crystal; case; method; ⟨d(Be–Ge)⟩ (defect Be, 4 neighbors, 64-site cell, 1 k-point) [Å]; net μ_spin [μB]
Ge; substitutional beryllium, expt. lattice, q = -2, Td; DFT-r2SCAN; 2.244; 0